First-principles data

| Compound | Theory | Bulk modulus B [GPa] |
|---|---|---|
| corundum-type Co₂O₃ | r2SCAN+U | 276 |